Calculated properties

Within HSE06 on r2SCAN geometries, an In atom (neighbours O at 2.12, 2.19, 2.21, 2.22 and 2.41 Å; H at 1.85 Å; nearest metal In at 3.03 Å; 1.85 Å from the defect) at an O vacancy holding one H (charge -1; as H on metal; the missing O was bonded to 3 In and 1 Ga; nearest metals In at 2.1 Å, In at 2.2 Å, Ga at 2.5 Å, In at 2.7 Å and In at 3.6 Å) in amorphous In-Ga oxide (In:Ga = 3:1) (remark: such values missed their lab check, which had only other elements; a learned potential made the glass; it may ionize in a larger cell; metals trap two of the electrons, and in HSE06 such forms are almost never as stable as charge +1) is found to have a quadrupole coupling C_Q of ¹¹⁵In of -80 MHz and a field-gradient asymmetry η of 0.60.
An In atom (bonded to 6 O at 2.06 to 2.30 Å) in In-Ga-O in the amorphous phase (In:Ga at. ratio 2:1) (quenched sample no. 3, free of defects) was studied in r2SCAN with semicore states (remark: such values missed their lab check, which had only other elements; a learned potential made the glass), where its quadrupole coupling C_Q of ¹¹⁵In equals -90 MHz.
An In atom (bonded to 5 O at 2.11 to 2.23 Å) in amorphous In-Ga-Zn oxide (In:Ga:Zn = 1:4:1) (defect-free, quenched sample 4) was studied in LAK on r2SCAN geometries (remark: such values missed their lab check, which had only other elements; a learned potential made the glass), where its quadrupole coupling C_Q of ¹¹⁵In equals -147 MHz.
Within r2SCAN with semicore states, an In atom (bonded to 6 O at 2.05 to 2.26 Å) in In-Ga-O in the amorphous phase (In:Ga at. ratio 1:2) (quenched sample no. 3, free of defects) (remark: such values missed their lab check, which had only other elements; a learned potential made the glass) is found to have a quadrupole coupling C_Q of ¹¹⁵In of -204 MHz.